Simulation summary

| compound | theory | shear modulus [GPa] | Young's modulus of elasticity [GPa] | experiment |
|---|---|---|---|---|
| 3R-BN | r2SCAN | 93 | 226 | BN (cubic, F-43m): shear modulus 405 GPa (polycrystal, 298 K, binderless sintered, grain size 2-12 um); BN (hexagonal, P63/mmc): Young's modulus 84 GPa (ceramic) |